Calculated properties

monoclinic AlNbO4 (C2/m), point defect Al_Nb, in the growth limit that most favours this defect; r²SCAN with HSE06 band edges; formation energy with the Fermi level at midgap: 2.76 eV
HgIn8 (I4/mmm); DFT (r2SCAN); energy above hull (E_hull): 24 meV per atom
HgGa4As4Se (R3m), hole-type charge carriers; r²SCAN + SOC (remark: The undoped crystal's own electrons and holes change the coefficient by 10 μV/K or more up to 10¹⁸ per cm³ at 600 K and up to 10¹⁹ at 900 K, and the second set's often at heavier doping and lower temperature too. Those values, of which some even have their sign reversed, hang on the gap, and on giving electrons and holes the same relaxation time. r2SCAN usually makes a gap too narrow. HSE06 gives these bands a gap of 0.90 eV); max. power factor/τ (Seebeck magnitude ≥ 100 μV/K, T = 600 K): 11 ×10¹⁰ W/(m K² s)
GaGeTe on PbI2; HSE06 with a spin-orbit shift; computed Eg(PbI2): 2.450 eV; computed Eg(GaGeTe): 1.585 eV
AuGeAs (C2), 197Au Mössbauer effect; DFT (r2SCAN); quadrupolar splitting for Au: 4.58 mm/s; electric field gradient (EFG) Vzz at gold nuclei: 43.1 ×10²¹ V/m²; asymmetry parameter of the electric field gradient at Au: 0.13
Hf3CuAu2Al3 (P-62m); DFT (r2SCAN); electric field gradient (EFG) Vzz at copper nuclei: -0.22 ×10²¹ V/m²
intermetallic BaMg2CoGa (P4/mmm); r²SCAN + SOC; magnetic anisotropy constant K: -0.11 MJ/m³; E_MAE: -0.084 meV per magnetic atom
cesium copper iodide CsCu2I3 (Cmcm), after r2SCAN+rVV10 structural relaxation; G0W0 from r²SCAN, plus r²SCAN's shift by spin-orbit coupling; computed band gap Eg: 3.7 eV
Bi6SiTe10 (R-3m); r²SCAN+rVV10 (remark: has imaginary modes); frequency of the uppermost LO branch as q → 0: 223 cm⁻¹
Ca2Fe2Si2N (C2/m); r²SCAN + SOC; orbital moment μL of Fe for spins parallel to [1 −0.07 0.23]: 0.051 μB; orbital moment μL of Fe for spins parallel to [−0.01 1 −0.06]: 0.033 μB
monolayer MoTe2 on Pd(110); r²SCAN+rVV10; sheet-induced vacuum level shift: -0.392 eV
Zr2IrPt3Si4 (P-4m2); DFT (r2SCAN); Ir quadrupolar coupling constant CQ (absolute value): 297 MHz; highest ν_NQR(Ir): 149 MHz
Na3NpSb2Te6 (C2/m); r²SCAN+rVV10; Te 5s orbital occupancy per atom: 1.8; occupied Te 5s band center relative to the valence band maximum: -10.66 eV; Te 5p orbital occupancy per atom: 4.6; occupied Te 5p band center relative to the valence band maximum: -2.09 eV
intermetallic Pt2Bi3 (R-3c); r²SCAN+rVV10; electric field gradient (EFG) Vzz at platinum nuclei: 0.74 ×10²¹ V/m²; asymmetry parameter of the electric field gradient at Pt: 0.00
intermetallic Li6Ir2Ga (R-3m), 193Ir Mössbauer effect; DFT (r2SCAN); quadrupolar splitting for Ir: -1.10 mm/s; electric field gradient (EFG) Vzz at iridium nuclei: -7.16 ×10²¹ V/m²; asymmetry parameter of the electric field gradient at Ir: 0.00
CdSnAsP (R3m); r²SCAN+rVV10; 298 K rms displacement ⟨u_c²⟩^(1/2) of cadmium atoms: 0.138 Å; Cd RMS displacement ⊥ c at 298 K: 0.141 Å; 298 K rms displacement ⟨u_c²⟩^(1/2) of tin atoms: 0.119 Å; Sn RMS displacement ⊥ c at 298 K: 0.108 Å; 298 K rms displacement ⟨u_c²⟩^(1/2) of arsenic atoms: 0.108 Å; As RMS displacement ⊥ c at 298 K: 0.110 Å
rubidium neptunium selenide RbNpSe2 (R-3m); r²SCAN+rVV10 shifted to the HSE06 gap; direct absorption coefficient at 589 nm: 11 per μm
intermetallic Ba2CoIrGa6 (R-3m); DFT (r2SCAN); electric field gradient (EFG) Vzz at iridium nuclei: -2.84 ×10²¹ V/m²; asymmetry parameter of the electric field gradient at Ir: 0.00; Ir quadrupolar coupling constant CQ (absolute value): 56.1 MHz; highest ν_NQR(Ir): 28.1 MHz
Ca2Ge(100)/RuSi(100) interface; r²SCAN+rVV10; interface dipole potential: -2.44 eV
intermetallic Rh2PtCu (R3m); DFT (r2SCAN); electric field gradient (EFG) Vzz at platinum nuclei: 0.81 ×10²¹ V/m²; asymmetry parameter of the electric field gradient at Pt: 0.00
intermetallic Pt3Cu6Au (P21/m); DFT (r2SCAN); electric field gradient (EFG) Vzz at gold nuclei: 5.56 ×10²¹ V/m²; asymmetry parameter of the electric field gradient at Au: 0.10; Au quadrupolar coupling constant CQ (absolute value): 73.5 MHz; highest ν_NQR(Au): 36.8 MHz
ordered In0.75Al0.25N (Cm), point defect Al_In, 2a site at x = 0, y = 0, z = 0, in equilibrium with the competing phases the host would decompose into; r²SCAN with HSE06 band edges; formation energy with the Fermi level at midgap: 0.10 eV
TaN(10-10) (P-62m)/Bi2GeO5(110) interface; r²SCAN+rVV10 (remark: this method failed a lab check: work of separation); separation work: 3.04 J/m2
strontium rhodium germanide Sr4RhGe (C2/c); DFT (r2SCAN); net magnetic moment μ: 0.0 Bohr magnetons per atom
SrCuSbOSe2 (P21/m), vanadium replacing copper; DD-RSH-CAM; charge-state transition level (2-/4-) referenced to the VBM: 2.07 eV; charge-state transition level (2-/4-) under the CBM: 0.04 eV
Nb3B4(101) deposited on Ge4As2Te7(0001); r²SCAN+rVV10 with HSE06 band edges (remark: this method failed a lab check: a barrier's change between two metals on one substrate); electron barrier height: 0.28 eV
C3H4LiN7O (P-1), 300 K; r²SCAN+rVV10; four-phonon percentage of the total scattering rate of heat-carrying phonons: 15; off-diagonal contribution to lattice thermal conductivity in percent: 6
rubidium copper mercury chloride Rb3CuHg2Cl9 (P-3m1); hybrid DFT (HSE06); size of the largest magnetic moment inside any copper atomic sphere: 0.66 μB
intermetallic TiV2Au (Ama2), 197Au Mössbauer effect; DFT (r2SCAN); quadrupolar splitting for Au: 0.15 mm/s; electric field gradient (EFG) Vzz at gold nuclei: 1.20 ×10²¹ V/m²; asymmetry parameter of the electric field gradient at Au: 0.99
In3PO4 (P63), point defect Cu_i; hybrid DFT (HSE06) (remark: further charges may be stable); charge-state transition level (+/-) referenced to the VBM: 0.99 eV; charge-state transition level (+/-) under the CBM: 0.19 eV
intermetallic Mg8IrAg2 (Immm); DFT (r2SCAN); electric field gradient (EFG) Vzz at iridium nuclei: 9.12 ×10²¹ V/m²; asymmetry parameter of the electric field gradient at Ir: 0.90; Ir quadrupolar coupling constant CQ (absolute value): 180 MHz; highest ν_NQR(Ir): 101 MHz; electric field gradient (EFG) Vzz at silver nuclei: 1.69 ×10²¹ V/m²
manganese gallium iridium oxide MnGaIrO6 (C2/c), 193Ir Mössbauer effect; DFT (r2SCAN); quadrupolar splitting for Ir: 1.88 mm/s; electric field gradient (EFG) Vzz at iridium nuclei: 11.0 ×10²¹ V/m²; asymmetry parameter of the electric field gradient at Ir: 0.84